PBE+D3 gives a Cd2HgSSe2(100) slab (Imm2, no. 44) (8.5 Å thin film) (remark: doubtful: it includes the strain energy of another functional's geometry) a surface energy of 0.43 J/m². MACE-MPA-0 (machine-learned potential) predicts that an In2GaAs3(11-20) slab (P3m1, no. 156) (8.5 Å thin film) has a surface energy of 0.45 J/m².